First-principles data

Q: What does r²SCAN give for DyAuAl [Pnma]?
A: The average QTAIM atomic volume of Dy is 17.0 Å3, the average QTAIM atomic volume of Au is 33.5 Å3 and the average QTAIM atomic volume of Al is 11.2 Å3.

Task: estimate the r²SCAN+rVV10 result for Li2CsSb [Pmmn].
Answer: average QTAIM atomic volume of Cs 45.4 Å3, average QTAIM atomic volume of Li 4.4 Å3 and average QTAIM atomic volume of Sb 71.1 Å3

Q: What does r²SCAN give for RuZn7 [Fm-3m]?
A: The average QTAIM atomic volume of Ru is 17.8 Å3 and the average QTAIM atomic volume of Zn is 13.2 Å3.

Task: estimate the r²SCAN+rVV10 result for Rb2EuMgSb2 [P-4m2].
Answer: average QTAIM atomic volume of Rb 33.2 Å3, average QTAIM atomic volume of Eu 23.4 Å3, average QTAIM atomic volume of Mg 10.5 Å3 and average QTAIM atomic volume of Sb 63.5 Å3

Task: estimate the r²SCAN result for In2Ni9La [P4/mbm].
Answer: average QTAIM atomic volume of La 19.5 Å3, average QTAIM atomic volume of Ni 12.6 Å3 and average QTAIM atomic volume of In 16.3 Å3

Task: estimate the r²SCAN result for PdTl3Li3O8 [R-3m].
Answer: average QTAIM atomic volume of Li 3.3 Å3, average QTAIM atomic volume of Tl 16.0 Å3, average QTAIM atomic volume of Pd 10.6 Å3 and average QTAIM atomic volume of O 14.1 Å3

Q: What does r²SCAN give for Y3RhAu2Zn3 [P-62m]?
A: The average QTAIM atomic volume of Y is 15.6 Å3, the average QTAIM atomic volume of Rh is 23.0 Å3, the average QTAIM atomic volume of Au is 29.6 Å3 and the average QTAIM atomic volume of Zn is 17.4 Å3.

Task: estimate the r²SCAN result for NiPdCu2 [P4/mmm].
Answer: average QTAIM atomic volume of Ni 11.2 Å3, average QTAIM atomic volume of Pd 15.4 Å3 and average QTAIM atomic volume of Cu 10.9 Å3

Q: What does r²SCAN+rVV10 give for C7H6BFO3 [P-1]?
A: The average QTAIM atomic volume of C is 10.0 Å3, the average QTAIM atomic volume of H is 4.4 Å3, the average QTAIM atomic volume of B is 2.0 Å3, the average QTAIM atomic volume of O is 17.3 Å3 and the average QTAIM atomic volume of F is 15.6 Å3.

Q: What does r²SCAN give for TcThBa2O6 [Fm-3m]?
A: The average QTAIM atomic volume of Ba is 23.7 Å3, the average QTAIM atomic volume of Th is 16.9 Å3, the average QTAIM atomic volume of Tc is 10.5 Å3 and the average QTAIM atomic volume of O is 13.9 Å3.

Q: What does r²SCAN+U give for PtCoSr2O6 [P-1]?
A: The average QTAIM atomic volume of Sr is 15.4 Å3, the average QTAIM atomic volume of Co is 7.4 Å3, the average QTAIM atomic volume of Pt is 11.3 Å3 and the average QTAIM atomic volume of O is 11.9 Å3.

Task: estimate the r²SCAN result for PtZnSr2O6 [R-3].
Answer: average QTAIM atomic volume of Sr 15.7 Å3, average QTAIM atomic volume of Zn 8.0 Å3, average QTAIM atomic volume of Pt 10.9 Å3 and average QTAIM atomic volume of O 12.3 Å3

Task: estimate the r²SCAN result for MnPd4Ag [Pmmm].
Answer: average QTAIM atomic volume of Mn 11.2 Å3, average QTAIM atomic volume of Pd 16.3 Å3 and average QTAIM atomic volume of Ag 15.3 Å3

Task: estimate the r²SCAN result for Zn10Ag2Sc [Fmmm].
Answer: average QTAIM atomic volume of Sc 13.1 Å3, average QTAIM atomic volume of Ag 17.9 Å3 and average QTAIM atomic volume of Zn 15.3 Å3

Q: What does r²SCAN give for Cu6La3Ba3O14 [Fmm2]?
A: The average QTAIM atomic volume of Ba is 22.1 Å3, the average QTAIM atomic volume of La is 17.6 Å3, the average QTAIM atomic volume of Cu is 10.7 Å3 and the average QTAIM atomic volume of O is 12.2 Å3.

Q: What does r²SCAN+rVV10 give for La2YZrAs4 [P2/m]?
A: The average QTAIM atomic volume of La is 22.3 Å3, the average QTAIM atomic volume of Y is 15.5 Å3, the average QTAIM atomic volume of Zr is 15.5 Å3 and the average QTAIM atomic volume of As is 31.8 Å3.